Computed values

1. InP [F-43m], in biaxial tension in (111), equal strains in the plane, free along its normal: RPBE (remark: not checked against measurements) theoretical biaxial strength at the first true-stress peak 9.27 GPa, nominal equibiaxial strain at the stress maximum 18 %
2. GaN [P63mc], wurtzite structure, in biaxial tension in (10-10), equal strains in the plane, free along its normal: HSE06 on r²SCAN geometries (remark: not checked against measurements; in r2SCAN an instability sets in before the peak) ideal biaxial tensile strength (estimated at the r2SCAN strain of maximum stress) 34.2 GPa